Simulation summary

Ge(100)-2×1 surface saturated with H–Ge–Ge–OH dimers, all oriented the same way within a row, surface Ge atom (bonded to 4 Ge; 2.9 Å below the surface's top heavy atom; one of 8 alike); r2SCAN+rVV10; minimum bond distance r_min(Ge–Ge): 2.44 Å; Ge-Ge bond length (max): 2.47 Å